{"formula": "CuHfSi2", "sg": "P4/nmm", "xc": "hybrid DFT (HSE06)", "shear modulus (Hill average) [GPa]": 90.00, "Young's modulus (Hill average) [GPa]": 222.6, "elastic constant C11 [GPa]": 235.4, "elastic constant C12 [GPa]": 113.2, "elastic constant C13 [GPa]": 97.69, "elastic constant C33 [GPa]": 191.5}